Computed values

At the DFT-r2SCAN level, a (101)-oriented surface of orthorhombic Cs2LaF5 (Pnma) shows a surface energy γ of 0.25 J m⁻².

According to r2SCAN+rVV10, a (01-12)-oriented surface of rhombohedral Al3RhO6 (R3) has a surface energy γ of 2.08 J m⁻².

According to r2SCAN+rVV10, a (001)-oriented surface of triclinic SnS6 (P-1) (another cut) has a surface energy γ of 0.13 J m⁻².

According to r2SCAN+rVV10, a (010)-oriented surface of monoclinic NaCdInBi2 (P2/m) has a surface energy γ of 0.38 J m⁻².

At the DFT-r2SCAN level, a (0001)-oriented surface of rhombohedral Ag2PaSbO6 (R3) shows a surface energy γ of 0.22 J m⁻².

At the DFT-r2SCAN level, a (101)-oriented surface of tetragonal VMn4B3 (I4/mcm) shows a surface energy γ of 2.91 J m⁻².

According to r2SCAN+rVV10, a (011)-oriented surface of orthorhombic ScMgPS (Pnma) has a surface energy γ of 0.99 J m⁻².

At the DFT-r2SCAN level, the (311) surface of Sr3Sc2O6 (Cmcm) shows a surface energy γ of 1.13 J m⁻².